eta-Mn₃N₂ (I4/mmm)
functional: PBEsol+DMFT
remark: not the ground state
largest lasting magnetic moment of any d shell in the paramagnetic regime: 4.091 μB
largest instantaneous d-electron local moment: 4.212 μB

M-type LuTaO4 (C2/c), Ni substituting for Ta, 1 in 4
functional: PBEsol+DMFT
largest lasting magnetic moment of any d shell in the paramagnetic regime: 0.359 μB
largest instantaneous d-electron local moment: 1.289 μB